Simulation summary

Ir₄Sr₂GeSb₃ (P4̄m2); r2SCAN+SOC (remark: doubtful: the average over energy may be far from the value at the Fermi level itself, and can even change the other way); D(E) averaged from about 0.4 eV below to about 0.4 eV above E_F: 0.497 states/eV per atom
scandium iridium oxide ScIrO₄ (P2₁/c), (001) face, 3.5 Å film; optPBE-vdW; E_vac − E_CBM: 5.7 eV
Ba8Mg (I4/mmm), neutral Ba vacancy (next to 13 Ba and 1 Mg), 27-atom cell; OFR2; D(E) averaged from about 0.4 eV below to about 0.4 eV above E_F: 1.579 states/eV per atom
Cu4CdHgSi2O8 (Pm); DFT-PBEsol; mean atomic volume: 12 Å³/atom
nickel platinum silicide Ni₃PtSi₄ (Pm); optB86b-vdW (remark: doubtful: it includes the strain energy of another functional's geometry); ΔE_f: -0.5 eV per atom
Zr2ZnN (Cmcm); PET-MAD-S 1.6 (machine-learned potential); ΔE_f: -1.2 eV per atom
calcium silver fluoride Ca₃Ag₂F₈ (P2/m), (100) face, 13.3 Å film; PET-MAD-S 1.6 (machine-learned potential); specific surface energy: 0.4 J/m^2
intermetallic Sc₄IrCo₂ (R3̄m), neutral Co antisite on the Ir site, 28-atom cell; DFT-PBEsol; D(E) averaged from about 0.4 eV below to about 0.4 eV above E_F: 0.642 states/eV per atom
barium strontium lead selenide Ba₂SrPbSe₄ (P2/m), neutral missing Se atom (next to 3 Ba, 2 Pb and 1 Sr), 32-atom cell; DFT (LDA); calculated largest energy gap near the Fermi level: 1.248 eV; calculated HOMO-LUMO gap: 0.858 eV
SrZn2In (R3m), (11-20) surface, 4.4 Å film; rev-vdW-DF2 (remark: doubtful: it includes the strain energy of another functional's geometry); specific surface energy: 0.8 J/m^2
Y2PdAuAl4 (Pm); DFT (r2SCAN); mean atomic volume: 19 Å³/atom
zinc(II) sulfide (ZnS) (P3m1), I substitutional on S (site 6 of 8), 1 in 24; PBEsol+D3(BJ); calculated largest energy gap near the Fermi level: 1.712 eV; calculated HOMO-LUMO gap: 0.000 eV [experimental value: undoped ZnS (β, zincblende, F-43m): band gap = 3.84 eV]
strontium copper arsenide SrCu₄As₂ (P4₂/mnm), Mg substitutional on Cu, 1 in 16; r2SCAN-L; D(E) averaged from about 0.4 eV below to about 0.4 eV above E_F: 0.233 states/eV per atom
hafnium tantalum niobium carbide Hf₃TaNb₂C₆ (C2/m), (010) face, 14.4 Å film; DFT (r2SCAN); E_vac − E_F: 3.5 eV
mercuric selenide (HgSe) (Pnma); DFT (LDA); calculated energy band gap: 0.7 eV [experimental value: HgSe (F-43m): band gap = 0.0 eV (zero-gap material)]
radium zirconium oxide Ra₂ZrO₄ (I4/mmm), neutral missing Zr atom, 35-atom cell, from the pure elements; mBEEF (remark: doubtful: it includes the strain energy of another functional's geometry); formation energy E_f: 15.5 eV